GaSe (monolayer, freestanding) with OH in place of one selenium atom; rev-vdW-DF2; stable defect charge q (EF = midgap) 1 e
bare, unpassivated (10-10) AlN, O atom (bonded to C, and to Al of the surface) of intact adsorbed HCOOH, surface concentration Γ = 1.08 nm⁻²; PBEsol ΔSCF on r2SCAN+rVV10 geometries (remark: its lab check passed, but had no case like this; at best metastable, as a reacted form is lower); O 1s XPS peak position on a binding-energy scale zeroed at the adsorbate-free surface's vacuum level and calibrated with one measured line 535.57 eV
amorphous SiO2 with 4.1 OH per 100 Å² of surface, reaction O-H* + HfI4 → O-HfI3* + HI at a full inhibitor layer of trimethoxy(propyl)silane (bound by Si(nPr)(OMe)3 + H* → SiC5H13O2* + CH4O; 2.8 per nm²), lateral cell area 1.45 nm², under 10 Pa of gas; transition-state theory on optB88-vdW//r2SCAN+rVV10 (remark: not checked against measurements; one patch of a glass that a learned potential made; the slab has a lower form; with estimated vibrations); Arrhenius activation energy at 250 °C, relative to the adsorbed state 1.82 eV; log10(k/s⁻¹) from the adsorbed state at 250 °C -4.5; log10 of the back-reaction rate constant in s⁻¹ at 250 °C 12.5; log10 of the probability of reaction per gas-surface collision at 250 °C -16.9
ferroelectric orthorhombic ZrO2, gold-for-zirconium substitution; DD-RSH-CAM; distance between Au and its nearest neighbor O in the +1 charge state 1.97 Å; off-centre displacement of the Au atom at charge +1 0.35 Å; distance between Au and its nearest neighbor O in the 0 charge state 1.99 Å; off-centre displacement of the Au atom at charge 0 0.29 Å; distance between Au and its nearest neighbor O in the -1 charge state 1.99 Å; off-centre displacement of the Au atom at charge -1 0.26 Å
Cu native-oxide surrogate, Cu2O(100) with 5.6 bridging OH per square nanometer, reaction O-H* + Mo(NMe2)4 → O-Mo(NMe2)3* + HNMe2 (Mo(NMe2)4 = tetrakis(dimethylamido)molybdenum), 1.43 nm² supercell; HSE06-D3(BJ)//r2SCAN+rVV10 (remark: r2SCAN+rVV10 missed its lab check on barriers); Ea from the adsorbed state 0.53 eV; TS energy relative to separated reactants -0.72 eV
one added water molecule (whole or as two hydroxyls) in amorphous Ga-Zn oxide (Ga:Zn = 1:1), at a site beside a void where it rests at charge 0 as two hydroxyls, with O bonded to Zn at 1.96 Å, Zn at 2.02 Å, Zn at 2.14 Å, and O bonded to Zn at 1.95 Å, Zn at 1.99 Å, Zn at 2.35 Å; DD-PBE0 (remark: a learned potential made the glass; not checked against measurements, and a related check on crystals missed; one site in one model); energy difference ΔE (two hydroxyls minus intact molecule) -0.17 eV
lone platinum adatom on suspended monolayer 1H-MoTe2 with one oxygen dopant replacing an Te atom of the upper face, landing site for approach from below; r2SCAN+rVV10 (remark: this method missed its lab check); z (mid-plane of the sheet = 0) -2.86 Å
Ru at the Σ17 (530)[001] symmetric tilt grain boundary in bcc Mo, substituting for Mo 0.5 Å from the boundary plane, one solute atom per 0.87 nm²; r2SCAN meta-GGA (remark: this method missed its lab check); E_seg vs. substitutional solute in bulk Mo (E_seg < 0: segregation favored) -1.11 eV